Simulation summary

optB88-vdW//PBE0-D3(BJ) gives the gas-phase reaction SiI3N(C(CH3)(NCH3))(CH3) → SiIN(C(CH3)(NCH3))(CH3) + I2 (remark: not checked against measurements) a 298 K enthalpy of reaction of 214.2 kJ/mol. RPBE//rev-vdW-DF2 predicts that the surface dissociation step SiClN(CH₃)₂* + * → SiN(CH₃)₂* + Cl* on Ni/Si-terminated NiSi(111) (remark: not checked against measurements; the surface itself rearranges) has a reaction energy at infinite separation of the adsorbed species of -0.43 eV. r2SCAN+rVV10 predicts that tricarbonyl(trimethylenemethane)ruthenium adsorbed on a full inhibitor layer of butyltrihydroxysilane (bound by Si(nBu)(OH)3 + NH2* → SiC4H11O3* + NH3; 3.4 per nm²), less one molecule per cell, on amorphous Si3N4 with 4.3 NH2 and 4.3 NH per nm² (1.16 nm² cell) (remark: one patch of a glass that a learned potential made; the reference layer relaxed to a lower form; the slab has a lower form) has a shortest distance from the molecule's O to the surface's H of 2.37 angstrom, a height of the precursor's Ru relative to the undisturbed layer's topmost non-H atom of -1.9 angstrom and a net Bader charge of the adsorbed molecule of -0.03 e. optB88-vdW//rev-vdW-DF2 predicts that the reaction CH3N(C)CH2CO* → CH3N(C)CH2* + CO* on Ni(111) (remark: the same calculation in rev-vdW-DF2 missed its lab check) has an activation energy from the adsorbed reactant of 0.60 eV.